Within AM05, ZrTaWMoAl12 in Pmm2, No. 25 is found to have a D(E) averaged from about 0.4 eV below to about 0.4 eV above E_F of 0.322 states/eV per atom.
Within optB88-vdW, a neutral vacant tellurium site (site 2 of 6) in Ge3Bi2Te6 in Cm, No. 8 (33 atoms/cell) is found to have a D(E) averaged from about 0.4 eV below to about 0.4 eV above E_F of 0.355 states/eV per atom.